{"formula": "Ga vacancy near the Al2O3/As-terminated In0.5Ga0.5As(001) interface", "case": "2.4 Å into the In0.5Ga0.5As from interface 2, the lower As-terminated (001) face of In0.5Ga0.5As against Al2O3, at a site bonded to 4 As, Fermi level at the VBM of In0.5Ga0.5As, against α-Ga", "xc": "hybrid DFT (HSE06)", "remark": "one site in one model; the defect moves or rebonds away from this site; a hybrid's energy for a metal is a doubtful reference; not checked against measurements", "E_f (q = +1) [eV]": 1.15, "E_f (q = 0) [eV]": 2.26}
{"formula": "near-interfacial O_i defect in the a-SiO2/single-layer MoS2 heterostructure", "case": "0.1 Å into the monolayer MoS2 from interface 1, bonded to 1 S at charge 0, bonded to 1 S at charge -2, Fermi level at the VBM of monolayer MoS2, against O2 molecules", "xc": "HSE06+D3(BJ)", "remark": "one site in one model; not checked against measurements", "E_f (q = 0) [eV]": -0.75}